Calculated properties

HSE run on monoclinic ZnGePAs (Cc, monoclinic), Se_P, substitution level 1/8 finished: theoretical maximum gap around the Fermi energy = 1.249 eV, theoretical HOMO-LUMO gap = 0.000 eV